Computed values

Formula	System	Functional	Remark	Quadrupole coupling constant C_Q of ¹¹⁵In [MHz]
a-InGaZnO (In:Ga:Zn = 2:1:2)	In atom (bonded to 6 O; 2.61 Å from the defect) at an O vacancy (charge 0; the missing O was bonded to 2 In and 2 Zn; nearest metals Zn at 1.6 Å, Zn at 1.7 Å, In at 1.9 Å, In at 2.6 Å and Ga at 3.4 Å)	LAK on r2SCAN geometries	such values missed their lab check, which had only other elements; a learned potential made the glass	-234